Task: estimate the GW (G0W0 from r2SCAN) result for rhombohedral As4B5P [R3m].
Answer: theoretical smallest direct gap 3.443 eV

Task: estimate the HISS result for tetragonal C4H12Br2CuN20 [P4nc] (on the lattice of C4H12Cl2CuN20).
Answer: largest spin moment on one atom 0.783 μB

Q: What does GAM give for Zr6NiSn2 [P-62m]?
A: The formation energy is -0.43 eV per atom.

Q: What does PET-OMat-S (machine-learned potential) give for orthorhombic Ag3La2Pt3 [Amm2] (+1.2% biaxial strain in the (001) plane)?
A: The volume is 21.8 Å³ per atom.

Task: estimate the PET-OMAD-S (machine-learned potential) result for tetragonal GaIrTaTc [P42/mmc].
Answer: volume 14.7 Å³ per atom

Q: What does r2SCAN-L give for triclinic HfMg2N4Ti [P1] (remark: doubtful: the cells may differ in a second way, such as a distortion that only some of them made, so their differences needn't come from the stated change)?
A: The mean electron effective mass is 0.51 electron masses.

Q: What does MGGAC give for β-F2Kr (at 8 GPa)?
A: The hole mass (harmonic mean over directions) is 1.520 m_e.

Task: estimate the r²SCAN result for Tl2NiSnTe4 [I-42m].
Answer: density 7.014 g/cm³, mean distance to the nearest neighbour 2.862 Å, lattice constant a 8.507 Å, lattice constant c 7.175 Å and mean distance from the Ni site to its 4 nearest neighbours 2.592 Å

Q: What does PET-OMAD-S+D3(BJ) (machine-learned potential) give for He [Im-3m] (at 1.5 GPa)?
A: The volume is 11.2 Å³ per atom.

Q: What does MACE-MPA-0 (machine-learned potential) give for rhombohedral Al2Ga4InSb7 [R3m]?
A: The bulk modulus is 48 GPa.

Task: estimate the DFT-LDA result for monoclinic Mo3S2Se4Te2W [Pm].
Answer: theoretical smallest direct gap 0.577 eV

Q: What does HSE give for tetragonal Al7Ir2Ni3Pt2 [P4/mmm]?
A: The theoretical band gap is 0.00 eV.